BC2Hg3Ru9 in P-3m1 by AM05 (remark: doubtful: it includes the strain energy of another functional's geometry) => formation energy per atom 0.18 eV/atom
CrTe2Zn in R-3m by PBEsol (remark: not the ground state) => formation energy per atom -0.03 eV/atom
orthorhombic GeNi in Pnma by PBEsol => formation energy per atom -0.38 eV/atom
CdCuGe in Ima2 by PBEsol => formation energy per atom 0.07 eV/atom